DFT results

Formula  Case  Method  Remark  Result
amorphous mixed oxide of indium, gallium and zinc in the atomic proportions 4:2:3  O atom (bonded to 1 Ga and 2 Zn; 2.79 Å from the defect) at interstitial H (charge +1; as a hydroxyl; nearest metals Zn at 2.4 Å, In at 2.5 Å, Zn at 2.6 Å, In at 2.7 Å and Ga at 3.0 Å)  HSE06 on r2SCAN geometries  such values missed their lab check; a learned potential made the glass  ¹⁷O quadrupole coupling constant (C_Q) 4.79 MHz
fluorinated alpha-Al2O3(0001), 10.2 F/nm²  ligand transfer F* + HCl → Cl* + HF, which hands Cl to a top Al atom (originally bonded to 2 O and 2 F), 1.37 nm² surface cell  ωB97M-V//r2SCAN+rVV10  r2SCAN+rVV10 missed its lab check on barriers; no saddle was found; the starting site has a lower form  ΔE‡ relative to the adsorbed state 0.54 eV; effective activation energy E_a,eff (largest uphill climb from any state to a later one, desorption included) 0.54 eV
BaTiO3(001) thin-film capacitor (polar tetragonal P4mm phase) with Ni-terminated NiAl(001) electrodes at zero bias (short circuit)  17 cation planes with BaO outermost, NiAl (structure type CsCl) strained to the film's in-plane cell, sharp-interface monodomain model  r2SCAN+rVV10  not checked against measurements  min. principal electrode strain for lattice matching to the film (tensile > 0) -1.8 %; maximum principal strain of the electrode matched to the film (tensile positive) -1.8 %
amorphous mixed oxide of indium, gallium and zinc in the atomic proportions 5:1:3  Zn atom (bonded to 4 O; 3.64 Å from the defect) at an O vacancy holding one H (charge -1; as H on metal; the missing O was bonded to 3 In and 1 Zn; nearest metals In at 1.9 Å, Zn at 2.3 Å, In at 2.3 Å, In at 2.5 Å and In at 3.7 Å)  LAK on r2SCAN geometries  such values missed their lab check; a learned potential made the glass; it may ionize in a larger cell; metals trap two of the electrons, and in HSE06 such forms are almost never as stable as charge +1  C_Q(⁶⁷Zn) 21.8 MHz